Simulation summary

* Y2PtSi3 (space group P6/mmm): AM05 density of states within about 0.4 eV of the Fermi level 0.343 states/eV per atom
* Au3Sb2 (space group Ibam), substitutional gallium impurity at the antimony site, 1 out of 12: SOGGA11 density of states within about 0.4 eV of the Fermi level 0.392 states/eV per atom
* Co2FeW (space group P4/mmm), substitutional zinc impurity at the iron site, 1 out of 8: HSEsol density of states within about 0.4 eV of the Fermi level 0.281 states/eV per atom
* Cr3Si (space group Pm-3n): rev-vdW-DF2 density of states within about 0.4 eV of the Fermi level 0.702 states/eV per atom
* Mo4BSi (space group P4/mcc): hybrid DFT (HSE06) density of states within about 0.4 eV of the Fermi level 0.546 states/eV per atom
* Ti6AlAs2 (space group P-62m), Cd substituting for Al, 16.7% Cd: DFT-PBEsol density of states within about 0.4 eV of the Fermi level 0.668 states/eV per atom
* SnZnCa (space group Pnma): r2SCAN+SOC density of states within about 0.4 eV of the Fermi level 0.216 states/eV per atom
* Hf2WSi3C6 (space group P3m1), Ga substituting for Si (site 2 of 3), 1 in 9: N12 density of states within about 0.4 eV of the Fermi level 0.203 states/eV per atom
* W3TiN4 (space group Imm2): HSEsol density of states within about 0.4 eV of the Fermi level 0.326 states/eV per atom
* tungsten digermanide (WGe2) (space group I4/mmm), substitutional rhenium impurity at the tungsten site, 1 out of 9: revTPSS density of states within about 0.4 eV of the Fermi level 0.245 states/eV per atom
* Pt4La3 (space group R-3), substitutional palladium impurity at the platinum site (site 2 of 3), 1 out of 16: DFT-PBEsol density of states within about 0.4 eV of the Fermi level 0.495 states/eV per atom
* La4SbTe7 (space group P-4m2), substitutional iodine impurity at the tellurium site (site 2 of 5), 1 out of 14: SOGGA density of states within about 0.4 eV of the Fermi level 0.201 states/eV per atom
* Fe2YGe2 (space group I4/mmm): DFT (LDA) density of states within about 0.4 eV of the Fermi level 1.043 states/eV per atom, spin polarisation near the Fermi level -23.07 %, largest spin moment on one atom 0.375 μB
* NiCu3Te4 (space group P-43m): DFT-PBEsol density of states within about 0.4 eV of the Fermi level 0.683 states/eV per atom
* Y4Ir7Ge6 (space group Im-3m), Sn substituting for Ge, 16.7% Sn: DFT (LDA) density of states within about 0.4 eV of the Fermi level 0.371 states/eV per atom
* ordered Ge1.5Si3.5C (space group P3m1): BLYP density of states within about 0.4 eV of the Fermi level 0.086 states/eV per atom
* Sn2In3Ni5 (space group Cmcm): r2SCAN+rVV10 density of states within about 0.4 eV of the Fermi level 0.412 states/eV per atom
* Au2MgCa (space group P4/mmm), neutral magnesium vacancy, supercell size: 32 atoms: SG4 density of states within about 0.4 eV of the Fermi level 0.401 states/eV per atom
* SnAlPt5 (space group P4/mmm), neutral aluminum vacancy, supercell size: 28 atoms: DFT (r2SCAN) density of states within about 0.4 eV of the Fermi level 0.640 states/eV per atom
* Ru5La2Si4 (space group Fmmm), neutral interstitial hydrogen atom, supercell size: 33 atoms: DFT-PBEsol (remark: doubtful: the average over energy may be far from the value at the Fermi level itself, and can even change the other way) density of states within about 0.4 eV of the Fermi level 0.353 states/eV per atom
* Co2Y7Te2 (space group Imm2): r2SCAN+rVV10+SOC density of states within about 0.4 eV of the Fermi level 0.854 states/eV per atom
* SrPdIn (space group P-6m2), neutral Pd vacancy, 36-atom cell: r2SCAN+SOC density of states within about 0.4 eV of the Fermi level 0.614 states/eV per atom
* Pt5MgP (space group P4/mmm), substitutional selenium impurity at the phosphorus site, 1 out of 4: AM05 density of states within about 0.4 eV of the Fermi level 0.388 states/eV per atom
* 1T-niobium(IV) sulfide, substitutional carbon impurity at the sulfur site, 5.56% C-doped: r2SCAN+rVV10 density of states within about 0.4 eV of the Fermi level 0.472 states/eV per atom